Simulation summary

HISS gives In on Hf's site in monoclinic HfO2 (P21/c) (net spin 2 μB at charge +1 and 1 μB at charge 0) (remark: the same atoms are lower as another defect; from an extrapolated curve; such values missed their lab check) a relaxation energy (charge +1, from the geometry of charge 0) of 1.32 eV and a Huang Rhys factor (charge +1, from the geometry of charge 0) of 42.

transition-state theory on optB88-vdW//r2SCAN+rVV10 predicts that the reaction Mo(NtBu)2(NMe2)2 → C12H29MoN4* + H* (by C-H scission; Mo(NtBu)2(NMe2)2 = bis(tert-butylimido)bis(dimethylamido)molybdenum) on clean W(110) (surface cell area 1.48 nm², p = 10 Pa) (remark: r2SCAN+rVV10 missed its lab check on sticking probabilities; with estimated vibrations) has a Arrhenius activation energy of the reaction from the adsorbed state (250 °C) of 0.35 eV, a log10 of the rate constant of the reaction from the adsorbed state in s⁻¹ (250 °C) of 9.8, a log10 of the reverse rate constant in s⁻¹ (250 °C) of 1.0 and a log10 of the reaction probability per collision (250 °C) of 0.0.